First-principles data

Calculations on tetragonal ZnPtHfMg (No. 131) (biaxially strained by +1.2% in the (001) plane) with PET-OMAD-S (machine-learned potential) yield a strain-induced change in total energy of 1.661 meV per atom and a ⟨σ∥⟩ (tension positive) of 1.363 GPa.

With hybrid DFT (HSE06), we obtain for cubic BiAgSrBa (No. 216) (biaxially strained by +2% in the (111) plane) a cell volume per atom of 36.3 Å^3/atom.